[harmonic transition-state theory on r2SCAN+rVV10//rev-vdW-DF2] SiCl2CH2CHCH2* -> SiClCH2CHCH2* + Cl* on PtSi(011) with Si termination, in the b < a < c setting (remark: the same calculation in rev-vdW-DF2 missed its lab check on barriers): log10 k_f(200 °C) in s⁻¹ = 12.1, log10 k_f(300 °C) in s⁻¹ = 12.2, log10 k_f(400 °C) in s⁻¹ = 12.3, log10 of the reverse rate constant in s⁻¹ at 300 °C, per site at unit coverages = 6.9
[harmonic transition-state theory on r2SCAN+rVV10//rev-vdW-DF2] formation of MoCl3* and NH3* from Mo(NH3)Cl3* on the Mo/N-terminated (001) facet of β-phase Mo2N (remark: the same calculation in rev-vdW-DF2 missed its lab check on barriers; may include the slab's own magnetism; the barrier may be far too high, as the path may not begin at the reactant's lowest pose): log10 k_f(200 °C) in s⁻¹ = 7.7, log10 k_f(300 °C) in s⁻¹ = 8.5, log10 k_f(400 °C) in s⁻¹ = 9.1